formula, space group, theory, remark, bulk modulus [GPa], measured
MnSiO3, R-3, rigid-ion Morse (force field), -, 163, MnSiO3 (clinopyroxene P21/c): bulk modulus 102 GPa
Ru5Ti3, Im-3m, SevenNet-l3i5 (machine-learned potential), -, 250, -
Ge3C, P63mc, DFT (PBE), -, 83, -
cubic perovskite HfSrO3, -, DFT (r2SCAN), -, 180, -
NiCu2Be, P4/mmm, MACE-MPA-0 (machine-learned potential), -, 159, -
Au3CsSbCl, P3m1, PET-MAD-S 1.6+D3(BJ) (machine-learned potential), doubtful: it relaxed to a cell whose proportions differ from the given one's by over 8%, 20, -
ZrHfS4, I-4m2, DFT (PBEsol), -, 58, -
SnMg2GeN4, Pc, PET-MAD-S 1.6+D3(BJ) (machine-learned potential), -, 142, -
CdMgNa4, I422, PET-OMAD-S (machine-learned potential), -, 14, -
Ga5P4As, R3m, GFN1-xTB (tight binding), -, 66, -
antiperovskite Sr3NBi, -, PBEsol+D3(BJ), -, 52, -
Ge11C, P3m1, SevenNet-0 (machine-learned potential), -, 56, -